First-principles data

[PBE] orthorhombic Ge (space group Cmcm), (001) surface, 6.6 Å film, hydrogen-capped (remark: doubtful: the k-points may have missed a band edge, or a crossing of bands): electron affinity = 3.47 eV
[PBE0@PBE] monoclinic LiNbO₃ (space group C2/c), (001) surface, 19.6 Å film: electron affinity = 2.65 eV; vs measured: LiNbO3 (R3c): electron affinity 1.5 eV
[LDA] rhombohedral ordered Sn₀.₂₅Si₀.₇₅ (space group R3m), (112̄0) surface, 10.2 Å film, hydrogen-capped: electron affinity = 3.80 eV
[PBEsol] ilmenite-type LiTaO₃, (0001) surface, 9.7 Å film: electron affinity = 2.33 eV
[vdW-DF-C09] monoclinic InScO₃ (space group C2/m), (100) surface, 11.6 Å film: electron affinity = 4.19 eV
[LDA] monoclinic SnSi₂CGe₂ (space group Cm), (010) surface, 3.7 Å film: electron affinity = 4.23 eV
[HSE06@PBE] HfZrO4 (space group Pc), (010) surface, 15.1 Å film: electron affinity = 2.94 eV
[PBE+D3] LiCaAlF6 (space group P312), (11-20) surface, 5.0 Å film: electron affinity = 2.23 eV
[PBE] orthorhombic TiSnS₄ (space group Imma), (110) surface, 10.0 Å film: electron affinity = 5.31 eV
[LDA] trigonal ScInAlN₃ (space group P3m1), (112̄0) surface, 9.4 Å film: electron affinity = 4.50 eV
[HSE06@PBE] monoclinic InAlGa₂P₄ (space group Cm), (010) surface, 7.9 Å film: electron affinity = 3.53 eV
[LDA] monoclinic BiSbTe₃ (space group P2₁/m), ultrathin sheet, 2 layers: electron affinity = 4.68 eV